Computed values

compound  symmetry  system  method  remark  result
PdMgSr (101) surface  Pnma  outermost layer SrPd, subsurface Sr  r2SCAN meta-GGA  -  vacuum work function 2.6 eV
Sr2VN3  C2/c  V vacancy  r2SCAN with HSE06 band edges  further charges may be stable  unpaired-spin count for q = +3 0.00; unpaired-spin count for q = +1 0.00; unpaired-spin count for q = 0 1; unpaired-spin count for q = -2 1; unpaired-spin count for q = -3 0.00